Computed values

Al [Fm3̄m], Al self-interstitial, Al-Al dumbbell on Al's site, oriented about ⟨100⟩ by r2SCAN + dilute-defect thermodynamics with r2SCAN vibrations (remark: not checked against measurements) => log10 ceq (per lattice site) at 400 °C -20.4
Al3 Lu1 [Pm3̄m], Al-on-Lu antisite by r2SCAN + dilute-defect thermodynamics with r2SCAN vibrations (remark: not checked against measurements) => log10 of the equilibrium defect concentration per lattice site at 400 °C in the stoichiometric crystal -12.4, log10 of the equilibrium defect concentration per lattice site at 400 °C with 0.2 at.% excess Al -2.9, log10 of the equilibrium defect concentration per lattice site at 400 °C with 0.2 at.% excess Lu -24.4
Al3 Hf1 [I4/mmm], Al vacancy defect, site of multiplicity 2 and symmetry 4/mmm, D022 structure by r2SCAN + dilute-defect thermodynamics with r2SCAN vibrations (remark: this method missed its lab check on diffusion in compounds) => log10 of the equilibrium defect concentration per lattice site at 400 °C in the stoichiometric crystal -16.1, log10 of the equilibrium defect concentration per lattice site at 400 °C with 0.2 at.% excess Al -19.3, log10 of the equilibrium defect concentration per lattice site at 400 °C with 0.2 at.% excess Hf -14.7
Pd1 Si1 [Pnma], Si_Pd antisite paired with an Pd interstitial, lowest such form found by PBEsol + dilute-defect thermodynamics with r2SCAN vibrations (remark: not checked against measurements) => log10 of the equilibrium defect concentration per lattice site at 400 °C in the stoichiometric crystal -17.1, log10 of the equilibrium defect concentration per lattice site at 400 °C with 0.2 at.% excess Pd -21.5, log10 of the equilibrium defect concentration per lattice site at 400 °C with 0.2 at.% excess Si -13.0
Co1 Si1 [P2₁3], Si_Co antisite paired with an Co interstitial, lowest such form found by RPBE + dilute-defect thermodynamics with r2SCAN vibrations (remark: not checked against measurements; the vibrations' electronic state is unsure) => log10 of the equilibrium defect concentration per lattice site at 400 °C in the stoichiometric crystal -39.2, log10 of the equilibrium defect concentration per lattice site at 400 °C with 0.2 at.% excess Co -42.0, log10 of the equilibrium defect concentration per lattice site at 400 °C with 0.2 at.% excess Si -33.7
Al3 Ni5 [Cmmm], Ni self-interstitial, Ni-Ni dumbbell on Ni's site, oriented about ⟨001⟩, with the a axis shorter than b by r2SCAN + dilute-defect thermodynamics with r2SCAN vibrations (remark: not checked against measurements) => log10 of the equilibrium defect concentration per lattice site at 400 °C in the stoichiometric crystal -26.9, log10 of the equilibrium defect concentration per lattice site at 400 °C with 0.2 at.% excess Al -27.4, log10 of the equilibrium defect concentration per lattice site at 400 °C with 0.2 at.% excess Ni -26.4
Al2 Ca1 [Fd3̄m], Ca self-interstitial, in an open site, not as a dumbbell, lowest such form found by r2SCAN + dilute-defect thermodynamics with r2SCAN vibrations (remark: not checked against measurements) => log10 of the equilibrium defect concentration per lattice site at 400 °C in the stoichiometric crystal -33.3, log10 of the equilibrium defect concentration per lattice site at 400 °C with 0.2 at.% excess Al -37.8, log10 of the equilibrium defect concentration per lattice site at 400 °C with 0.2 at.% excess Ca -26.9
CaSi [Cmcm], Ca vacancy by PBEsol + dilute-defect thermodynamics with r2SCAN vibrations (remark: the same calculation in r2SCAN missed its lab check on diffusion in compounds) => log10 of the equilibrium defect concentration per lattice site at 400 °C in the stoichiometric crystal -11.3, log10 of the equilibrium defect concentration per lattice site at 400 °C with 0.2 at.% excess Ca -20.2, log10 of the equilibrium defect concentration per lattice site at 400 °C with 0.2 at.% excess Si -6.2
Al6 Re1 [Cmcm], Re self-interstitial, Re-Al dumbbell on Al's site, lowest such form found by r2SCAN + dilute-defect thermodynamics with r2SCAN vibrations (remark: not checked against measurements) => log10 of the equilibrium defect concentration per lattice site at 400 °C in the stoichiometric crystal -18.1, log10 of the equilibrium defect concentration per lattice site at 400 °C with 0.2 at.% excess Al -25.1, log10 of the equilibrium defect concentration per lattice site at 400 °C with 0.2 at.% excess Re -9.8
ZrSi [Cmcm], interstitial Zr, in an open site, not as a dumbbell, lowest such form found by r2SCAN + dilute-defect thermodynamics with r2SCAN vibrations (remark: not checked against measurements) => log10 of the equilibrium defect concentration per lattice site at 400 °C in the stoichiometric crystal -64.2, log10 of the equilibrium defect concentration per lattice site at 400 °C with 0.2 at.% excess Si -74.2, log10 of the equilibrium defect concentration per lattice site at 400 °C with 0.2 at.% excess Zr -50.1
Al3 Li1 [Pm3̄m], Li self-interstitial, Li-Li dumbbell on Li's site, oriented about ⟨001⟩ by PBEsol + dilute-defect thermodynamics with r2SCAN vibrations (remark: not checked against measurements) => log10 of the equilibrium defect concentration per lattice site at 400 °C in the stoichiometric crystal -13.0, log10 of the equilibrium defect concentration per lattice site at 400 °C with 0.2 at.% excess Al -13.0, log10 of the equilibrium defect concentration per lattice site at 400 °C with 0.2 at.% excess Li -13.0
W5Si3 [I4/mcm], Si on W's site, site of multiplicity 16 and symmetry m.. by r2SCAN + dilute-defect thermodynamics with r2SCAN vibrations (remark: not checked against measurements) => log10 of the equilibrium defect concentration per lattice site at 400 °C in the stoichiometric crystal -15.4, log10 of the equilibrium defect concentration per lattice site at 400 °C with 0.2 at.% excess Si -9.3, log10 of the equilibrium defect concentration per lattice site at 400 °C with 0.2 at.% excess W -17.7